{"formula": "regular Si atom (as a self-trapping site) near the interface of La-doped HfO2/SiO2 on Si(001)", "case": "interface 4 between the lower (001) face of Si and amorphous SiO2, 2.0 Å into the SiO2, 4 O nearest neighbours", "xc": "TASK", "remark": "one site in one model; shallow levels aren't counted", "equilibrium charge state for any Fermi level position in the Si gap [e]": 0.00}
{"formula": "amorphous InGaZnO_x (In/Ga/Zn molar ratio 3/2/1)", "case": "In atom (with a share of the trapped electrons; neighbours O at 2.15, 2.23, 2.24, 2.26 and 2.61 Å; nearest metal In at 3.12 Å; 4.34 Å from the defect) at interstitial H (charge -1; as a hydroxyl; nearest metals Ga at 2.5 Å, In at 2.6 Å, Zn at 2.6 Å, Zn at 3.0 Å and In at 3.1 Å)", "xc": "r2SCAN", "remark": "such values missed their lab check, which had only other elements; a learned potential made the glass; it may ionize in a larger cell; metals trap two of the electrons, and in HSE06 such forms are almost never as stable as charge +1; includes a lasting rearrangement of the glass", "¹¹⁵In quadrupolar coupling constant C_Q [MHz]": 231, "asymmetry η_Q of the quadrupole coupling tensor": 0.63}
{"formula": "polar orthorhombic (Pca21) Hf0.5Zr0.5O2 with Ba on 3.12% of the cation sites and Ta on 6.25% of the cation sites", "case": "0 GPa, one Zr15Hf14Ta2BaO64 quasirandom supercell, spatially uniform +P to −P switching, cross-plane oxygen motion through Pbcm", "xc": "r2SCAN", "remark": "not checked against measurements", "barrier height for polarization switching [meV per formula unit]": 140.9, "reaction energy of polarization switching, E_final − E_initial, without dopant rearrangement [meV per formula unit]": -1.7, "P_s = ΔP/2 along the c axis [μC/cm2]": 68.2}
{"formula": "an extra Bi atom in amorphous W36Si14N50", "case": "relaxed from the largest voids, mean over sites", "xc": "r2SCAN", "remark": "a learned potential made the glass", "net Bader charge on Bi in the relaxed resting position [e]": 0.67, "Bader volume of Bi at its equilibrium site [Å³]": 23.9, "local magnetic moment of Bi in the relaxed position [μB]": 0, "relaxed NN distance around Bi [Å]": 2.38}
{"formula": "wurtzite GaN", "case": "manganese-boron pair (Mn_Ga–B_Ga), charge +1, spin 3/2, about C1 symmetry, nucleus: Ga with 4 N at 1.93 to 2.01 Å, 3.24 Å from the atom with the most spin", "xc": "r2SCAN on HSE06 geometries", "nuclear quadrupole coupling constant (NQCC) of gallium-69 [MHz]": 16.0, "net spin within the atom's Voronoi cell [electrons]": 0.011}
{"formula": "orthorhombic Si2N2O", "sg": "Cmc2_1, orthorhombic", "case": "manganese at the silicon position (Mn_Si), q = 0, S = 3/2, approximately C1 symmetry", "xc": "r2SCAN on HSE06 geometries", "net spin magnetization summed over all Mn sites [electrons]": 2.69, "net spin magnetization summed over all N sites [electrons]": 0.12, "net spin magnetization summed over all O sites [electrons]": 0.11, "net spin magnetization summed over all Si sites [electrons]": 0.08}
{"formula": "2H-AlN", "case": "scandium-magnesium pair (Sc_Al–Mg_Al), charge 0, spin 1/2, about Cs symmetry, nucleus: Al with 4 N at 1.89 to 1.90 Å, 2.86 Å from the atom with the most spin", "xc": "HSE06", "²⁷Al quadrupolar coupling constant [MHz]": 1.51, "asymmetry of the EFG tensor": 0.29, "net spin within the atom's Voronoi cell [electrons]": -0.004, "l = 0 projected spin population in the atom's PAW sphere [electrons]": 0.001, "p contribution to the site's PAW-sphere spin magnetisation [electrons]": -0.002, "d-projected spin magnetization within the atom's PAW sphere [electrons]": -0.001}
{"formula": "beta-Ga2O3", "case": "vacancy-carbon pair (V_O–C_O), at O sites with 3 Ga neighbors (average 1.91 Å) and 4 Ga neighbors (average 2.01 Å), spin moment 1 μB in the +1 charge state and 0 μB in the 0 charge state, with the +1 charge state in a metastable structure", "xc": "r2SCAN", "remark": "one charge is never the lowest (negative U); the host also self-traps holes; such barriers missed their lab check, and real ones can be far lower", "classical hole capture barrier at charge 0 from the configuration coordinate diagram [eV]": 0.11, "Marcus barrier for hole capture in charge state 0 [eV]": 0.05}
{"formula": "hexagonal GeO2", "case": "fluorine-aluminum pair (F_O–Al_Ge), charge -1, spin 1/2, about C1 symmetry, nucleus: O with 2 Ge at 1.73 to 1.76 Å, 3.29 Å from the atom with the most spin", "xc": "HSE06", "remark": "this charge is never the stable one", "p contribution to the site's PAW-sphere spin magnetisation [electrons]": 0.003}
{"formula": "cluster of 3 Pd atoms on the bare GaAs(110) surface", "xc": "r2SCAN+rVV10", "remark": "this method missed its lab check; reactions weren't searched for, so a lower one may exist", "energy difference E(surface bonds broken) − E(lowest intact form) [eV]": -0.33}
{"formula": "amorphous-phase GeSe2", "case": "reaction Ge-Se + HF → Ge-F + H-Se of one molecule with one Ge-Se bond, pristine site before the molecule arrives: 2.4 Å Ge–Se bond selected for low product energy, Ge coordinated by 4 Se, leaving Se by 2 Ge, angle to the bond 79°", "xc": "r2SCAN+rVV10", "remark": "a learned potential made the glass", "q_Bader(attacked Ge) [e]": 0.99, "partial charge (Bader) on the leaving Se [e]": -0.50}
{"formula": "near-interface N vacancy in Al2O3/GaN(0001)", "case": "0.9 Å inside GaN from interface 2, Al2O3/GaN on the (000-1) N face", "xc": "r2SCAN", "remark": "one site in one model; a metastable level in HSE06; a lower state of another sort isn't counted; the same calculation in HSE06 missed its lab check", "(+3/+2) charge transition level above the VBM of GaN [eV]": 0.23}
{"formula": "clean Co(0001)", "case": "surface Co atom (bonded to H and 9 Co; level with the adsorbate-free surface's top heavy atom; one of 2 alike) beside the adsorbed product of the step OMe* → H2C=O* + H* (earlier: OMe is adsorbed alone), θ = 1.19 nm⁻²", "xc": "RPBE ΔSCF on r2SCAN+rVV10 geometries", "remark": "the product may have lower forms; about the mean of a spin-split line", "Co 2p3/2 core-level shift with respect to the substrate line [eV]": -0.17}
{"formula": "layered perovskite Sr5Ti4O13 (Ruddlesden-Popper) with 1 La in place of Sr and 1 Sc in place of Ti for every 2 formula units", "case": "space group P1, fully optimized lattice, most stable atomic arrangement found", "xc": "PBEsol", "remark": "not checked against measurements", "wavenumber of the lowest-lying optic mode at the Brillouin-zone centre (44-atom cell, no LO–TO splitting) [cm⁻¹]": 46, "highest Γ-point optical phonon frequency (44-atom cell, without LO-TO splitting) [cm⁻¹]": 801}
{"formula": "non-crystalline In-Zn oxide of metal composition In:Zn = 1:2", "case": "Zn atom (bonded to 4 O; to 5 O without the defect; 1.80 Å from the defect) at an O vacancy (charge 0; the missing O was bonded to 1 In and 3 Zn; nearest metals Zn at 1.5 Å, Zn at 1.7 Å, Zn at 1.8 Å, In at 2.8 Å and In at 2.9 Å)", "xc": "HSE06 on r2SCAN geometries", "remark": "such values missed their lab check; a learned potential made the glass", "zinc-67 quadrupolar coupling C_Q [MHz]": -24.8}
{"formula": "one Ne atom on free-standing monolayer 1H-MoS2 with a vacancy of one Mo and all its six S neighbours", "xc": "HSE06-D3(BJ) on r2SCAN+rVV10 geometries", "remark": "r2SCAN+rVV10 missed its lab check on the few such cases measured", "physisorption energy E_phys (negative if exothermic) [eV]": -0.056}